{"compound": "Sb2SeTe2", "system": "isolated sheet, -1.5% in-plane biaxial strain", "method": "PBEsol", "strain energy per atom [meV atom⁻¹]": 3.759, "average in-plane stress (tensile positive) [N/m]": -1.335}
{"compound": "Al2In3P3As2", "space_group": "Cm, No. 8", "system": "(001) in-plane biaxial strain of +1.5%, no out-of-plane cell relaxation", "method": "PET-OMat-S (machine-learned potential)", "strain energy per atom [meV atom⁻¹]": 4.885, "half-trace of the in-plane stress tensor (compression negative) [GPa]": 2.027}
{"compound": "MoW", "space_group": "Pmm2, No. 25", "system": "-2.4% [010] uniaxial strain", "method": "PET-OMAD-S (machine-learned potential)", "strain energy per atom [meV atom⁻¹]": 7.944, "tension-positive uniaxial stress [GPa]": -6.854}
{"compound": "InLaO3", "space_group": "R-3c, No. 167", "system": "+1% [0001] uniaxial strain", "method": "PBE", "strain energy per atom [meV atom⁻¹]": 0.676, "tension-positive uniaxial stress [GPa]": 1.453}
{"compound": "Nb2O5", "space_group": "Cmmm, No. 65", "system": "-0.8% [100] uniaxial strain", "method": "PBEsol", "strain energy per atom [meV atom⁻¹]": 0.658, "tension-positive uniaxial stress [GPa]": -1.789}
{"compound": "As2S3", "space_group": "P-1, No. 2", "system": "-2.25% [100] uniaxial strain", "method": "LDA", "remark": "doubtful: it includes the strain energy of another functional's geometry", "strain energy per atom [meV atom⁻¹]": 1.118}
{"compound": "Zn4S3Se", "space_group": "P3m1, No. 156", "system": "(0001) in-plane biaxial strain of +2%, no out-of-plane cell relaxation", "method": "PET-OMat-S (machine-learned potential)", "strain energy per atom [meV atom⁻¹]": 7.885, "half-trace of the in-plane stress tensor (compression negative) [GPa]": 2.872}
{"compound": "bromellite (BeO)", "system": "-1% isotropic strain within the (0001) plane", "method": "LDA", "strain energy per atom [meV atom⁻¹]": 2.399, "half-trace of the in-plane stress tensor (compression negative) [GPa]": -5.909}
{"compound": "NiPdGe2", "space_group": "Pmn21, No. 31", "system": "+2.4% [010] uniaxial strain", "method": "PBEsol", "remark": "doubtful", "strain energy per atom [meV atom⁻¹]": 2.658}
{"compound": "Al2InP3", "space_group": "P3m1, No. 156", "system": "under +3.6% shear between [0001] and [1-100]", "method": "PET-OMat-S (machine-learned potential)", "strain energy per atom [meV atom⁻¹]": 3.066, "shear stress τ [GPa]": 1.226}
{"compound": "AlAs", "system": "-3% isotropic strain within the (110) plane", "method": "LDA", "strain energy per atom [meV atom⁻¹]": 19.90, "half-trace of the in-plane stress tensor (compression negative) [GPa]": -4.830}
{"compound": "Cd4HgS5", "space_group": "P3m1", "system": "+1.6% uniaxial strain along [0001], other dimensions held", "method": "PET-OMAD-S (machine-learned potential)", "strain energy per atom [meV atom⁻¹]": 1.895, "tension-positive uniaxial stress [GPa]": 1.498}